## aqueous cleavage of the Si-O bond of Si(CH3)(OH)2-OSiH3 (a cluster model of a low-k organosilicate) by H2O2 (keeping its O-O bond), associative pathway, 3 additional explicit waters, etchant concentration 1 mol/L
PBE0-D3(BJ)/SMD//B3LYP-D4 results
remark: this method missed its lab check
Gibbs free energy of the reactant complex relative to the separated reactants at 25 °C: 15.0 kJ mol⁻¹
free-energy difference at 25 °C (first intermediate, an adduct, minus separated reactants): 96.4 kJ mol⁻¹
G(INT2, adduct) − G(separated reactants) at 25 °C: 85.1 kJ mol⁻¹
Gibbs free energy change from the isolated reactants to transition state 3 (silicon–oxygen bond scission) at 25 °C: 87.5 kJ mol⁻¹
Gibbs free energy of the product complex relative to the separated reactants at 25 °C: 37.5 kJ mol⁻¹

## planar-constrained hexagonal h-GaN with 16.7% of the cations replaced by Zn and 16.7% by Hf, in-plane cell vectors of the wurtzite phase's (0001) plane scaled by +2% biaxial strain, one special quasi-random Ga32Zn8Hf8N48 cell
r2SCAN+rVV10 results
volume per cation: 23.06 Å3
axial ratio c/a: 1.450
σ_in-plane, mean (+ tensile, − compressive): -7.9 GPa

## the reaction TaCl5(g) + H2(g) + NH3(g) → TaN(s) + 5 HCl(g)
RPBE//rev-vdW-DF2 results
remark: this method missed its lab check, putting depositions too far uphill
electronic contribution to the reaction energy: 2.58 eV
ΔG at 200 °C with each gas at 1 bar: 1.14 eV
ΔG at 300 °C with each gas at 1 bar: 0.90 eV
ΔG at 400 °C with each gas at 1 bar: 0.65 eV

## MnCl2(10-14) surface, top Mn atom (originally bonded to 5 Cl) carrying 2 NH2 (the surface has 2 Cl fewer), A = 1.58 nm² per surface cell
r2SCAN+rVV10 results
Mn Bader charge: 1.40 e
Q_Bader(ligands, total): -1.22 e
displacement of the Mn atom away from the surface: -0.08 angstrom
shortest Mn-surface bond distance, d_min: 2.47 angstrom
CN of Mn to the surface (remaining bonds, excluding ligands): 2

## amorphous InGaZnO4 cooled from the melt at 3 K/ps, O atom (bonded to 1 Ga and 3 Zn; 2.87 Å from the defect) at an O vacancy with one H 2.2 Å away (charge -1; as H on metal; the missing O was bonded to 1 In, 1 Ga and 2 Zn; the metals nearest to the vacant site are Ga at 1.7 Å, Zn at 1.8 Å, Zn at 2.3 Å, In at 2.4 Å and Zn at 2.9 Å)
r2SCAN results
remark: not checked against measurements; a learned potential made the glass; metals trap two of the electrons, and in HSE06 such forms are almost never as stable as charge +1; without the cell's charged background, about 0.2 eV higher per unit of positive charge; with the core hole its sign may differ
initial-state oxygen 1s core-electron binding energy minus its mean value in the film without defects: 0.30 eV
initial-state O 1s core-level shift (CLS) from the same atom's binding energy in the pristine structure: -0.12 eV

## amorphous indium gallium zinc oxide with an atomic ratio of In:Ga:Zn = 1:1:4, Zn atom (bonded to 4 O at 1.92 to 2.14 Å), defect-free, melt-quenched sample 6
HSE06 on r2SCAN geometries results
remark: such values missed their lab check; a learned potential made the glass
C_Q(⁶⁷Zn): 22.2 MHz

## tetragonal Mo5Si3 [No. 140], W5Si3-type, (110)[001] shear, other stress components relaxed
r2SCAN results
energy increase ΔE relative to the unsheared crystal at 1.4% shear strain: 1.0 meV per atom
energy increase ΔE relative to the unsheared crystal at 3.5% shear strain: 6.2 meV per atom
energy increase ΔE relative to the unsheared crystal at 7% shear strain: 24.5 meV per atom
energy increase ΔE relative to the unsheared crystal at 10.5% shear strain: 53.7 meV per atom
energy increase ΔE relative to the unsheared crystal at 14% shear strain: 92.6 meV per atom
energy increase ΔE relative to the unsheared crystal at 17.5% shear strain: 139.2 meV per atom

## clean α-Al2O3(1-102) surface, ordered monolayer of the thiol C6H6S (R-SH → RS* + H*, R = phenyl, H* on a surface anion)
rev-vdW-DF2 results
remark: this kind of calculation missed its lab check
packing density with the lower energy per molecule (2.74 vs. 4.11): 2.74 molecules/nm²

## ScF3(100) at its sixfold site, reaction Sc* + 3 F* + Ga(NMe2)3(g) → Sc vacancy + ScF2(NMe2)(g) + GaF(NMe2)2(g) at a top Sc atom (originally bonded to 6 F), 1.62 nm² cell
ωB97M-V//r2SCAN+rVV10 results
remark: r2SCAN+rVV10 missed its lab check on which materials etch; includes a rearrangement of the surface; the vacancy's form may be peculiar to r2SCAN+rVV10
total reaction energy per atom removed: 5.14 eV

## AlSb (F-43m) with Te on 6.25% of the Sb sites (1.1×10²¹ cm⁻³), periodic array of neutral dopants, at the undoped r2SCAN+rVV10 lattice
r2SCAN results
remark: not checked against measurements; rough, as the carriers share unlike valleys
average linear lattice strain if the cell were allowed to relax: 0.004 %
relative change in lattice parameter per unit dopant concentration: 0.04 Å3
computed lattice-strain contribution to the doping-induced band gap change: 0.000 eV

## SiH3OCH(CH3)2* → CH3CH(CH3)O* + SiH3* on Si/Ti-terminated Ti5Si3(0001)
optB88-vdW//rev-vdW-DF2 results
remark: the same calculation in rev-vdW-DF2 missed its lab check; the program warned about an electronic state; the barrier may be too low, as DFT didn't follow the whole path; it probably has a faster way to split
E_a from the adsorbed reactant: 0.32 eV
E_TS − E(gas-phase reactant): -2.62 eV

## Si(100)-(2×1), with one H on each dimer atom, band of the rock of CH3 bonded to C (mixed with the Hf-N stretch of N bonded to two C and Hf; rock of CH2 bonded to C and N; the lower in wavenumber of 2 such; one mode per cell) at the reacting site after the step Si-H* + Hf(NEt2)4 → Si-Hf(NEt2)3* + HNEt2, 1.2 nm² cell
r2SCAN+rVV10 results
remark: the product may have lower forms
relative weight of the specified vibration in the band: 28 %

## single Ni atom adsorbed on the Ag(111) surface at a biaxial tensile strain of 1.5%
RPBE results
remark: the same calculation in r2SCAN+rVV10 missed its lab check on metal adatoms
E_ad, free-atom reference (negative for exothermic adsorption): -2.062 eV

## ordered Hf0.5Zr0.5O2 [No. 65], Pt_i
DD-RSH-CAM results
remark: a lower state may be missing; spin-orbit coupling matters here, and is left out; less sure for a partly filled d or f shell; this method missed its lab check
transition level (2+/4+) above E_v: 2.72 eV
transition level (2+/4+) below E_c: 3.80 eV
transition level (0/2+) above E_v: 3.75 eV
transition level (0/2+) below E_c: 2.77 eV
transition level (2-/0) above E_v: 5.11 eV
transition level (2-/0) below E_c: 1.41 eV

## Ge dangling bond (backed by three O) with added Cl near the interface of nitrided GeO2 on Ge(001), at a depth of 5.1 Å in amorphous GeO2 from interface 1
HISS results
remark: one site in one model; shallow levels aren't counted; a lower structure may be missing
charge state of lowest formation energy over the whole Ge band gap: 0.00 e

## a-In-Ga-O (cation ratio In:Ga = 1:5), O atom (neighbours Ga at 1.80 Å (which has 4 O), Ga at 1.92 Å (5 O), In at 2.10 Å (5 O); 2.4 Å from the defect) at an O vacancy holding one H (charge -1; as H on metal; the missing O was bonded to 1 In and 2 Ga; nearest metals Ga at 1.6 Å, In at 1.7 Å, Ga at 2.2 Å, Ga at 3.3 Å and In at 3.4 Å)
r2SCAN results
remark: such values missed their lab check; a learned potential made the glass; metals trap two of the electrons, and in HSE06 such forms are almost never as stable as charge +1; includes a lasting rearrangement of the glass
nuclear quadrupole coupling constant C_Q of ¹⁷O: 5.16 MHz
quadrupolar asymmetry parameter η_Q: 0.84

## the reaction CH2OH* → CHOH* + H* on Al-terminated D023-ZrAl3(110)
rev-vdW-DF2 results
C–H distance in the transition state, breaking bond: 1.67 angstrom
ν_imag of the transition state (magnitude, slab frozen): 1037 cm^-1
transition-state net Bader charge of the adsorbate: -1.64 e
ΔE_ZPE‡ for the forward reaction: -0.18 eV

## amorphous indium gallium zinc oxide with an atomic ratio of In:Ga:Zn = 2:1:2, In atom (bonded to 4 O; 3.13 Å from the defect) at two interstitial H from a split H2 (charge 0; as one H on metal and a hydroxyl; the metals nearest to either H are Zn at 1.6 Å, In at 2.7 Å, In at 2.8 Å, Zn at 2.8 Å and In at 3.1 Å)
LAK on r2SCAN geometries results
remark: such values missed their lab check, which had only other elements; a learned potential made the glass
C_Q (e²qQ/h) of ¹¹⁵In: -288 MHz

## entrance-channel complex of the protolysis SnCl4(g) + (CH3)2NNH2(g) → Sn(CH3N(CH3)NH)Cl3(g) + HCl(g), singlet state
PBE0-D3(BJ)//ωB97X-D3(BJ) results
remark: not checked against measurements
relative enthalpy ΔH at 298 K (isolated reactants taken as zero): -78.7 kJ mol⁻¹

## α-quartz SiO2 [P3221], Ga on Si's site next to interstitial Na, in its lowest form at each charge
HSE06 results
remark: the supercell may bias an open shell's anisotropy; it may have changed its form; not checked against measurements
change in defect formation energy at +2% biaxial strain in the (001) plane for charge state +1, with the Fermi level at the VBM: -173 meV

## reaction Ir(EtCp)(cod)* → Ir(EtCp)* + cod* on Ir(111) precovered with 5.6 NH per nm², 1.61 nm² cell, cod: 1,5-cyclooctadiene
RPBE//rev-vdW-DF2 results
remark: the layer has a lower arrangement that the search missed; the search may have missed a lower arrangement of the layer; the path may rise further; only an estimate, as no saddle converged; DFT didn't follow the whole path; the reactant is unbound in this method, so this means little
E_a from the adsorbed reactant: 2.36 eV

## MgO [Fm-3m], B on Mg's site next to a vacancy of Mg, charge -1, Cs symmetry, local vibrational mode: the highest of 4
HSE06 at r2SCAN's lattice results
remark: its lab check passed, but had no case like this
ω_harm: 1274 cm^-1

## formation of GeH4 and GeF(OH)3 from H2O and GeF(OH)2(GeH3) in aqueous solution, solutes in molecular (undissociated) form, 1 M in pure water, implicit solvation only
DLPNO-CCSD(T)/CBS//B3LYP-D4 plus ωB97M-V/SMD solvation results
remark: checked against only a few measurements
ΔG of reaction (25 °C): 1.1 kJ mol⁻¹

## one Hf atom on free-standing monolayer 1H-MoSe2 with a vacancy of one Mo and all its six Se neighbours
HSE06+rVV10 on r2SCAN+rVV10 geometries results
remark: not checked against measurements; the empty opening is metastable; a trap on the path costs more to leave; leaving the opening costs more; this method shows no barrier at that structure
permeation barrier across the sheet, referenced to the landing site: -0.08 eV